First-principles data

compound; case; theory; mean Born effective charge of Cr [e]; mean Born effective charge of Zr [e]; mean Born effective charge of O [e]
tetragonal (P42/nmc) phase of ZrO2 doped with Cr on 6.25% of cation sites, with 1.56% of the O sites vacant for charge compensation; zero stress, one Zr30Cr2O63 special quasirandom structure (SQS); r2SCAN+rVV10; 3.35; 5.41; -2.68
Cr-doped polar orthorhombic ZrO2 (Pca2₁) with Cr on 12.5% of cation sites and charge-compensating vacancies on 3.12% of O sites; zero stress, one Zr28Cr4O62 special quasirandom structure (SQS); r2SCAN+rVV10; 3.41; 5.34; -2.63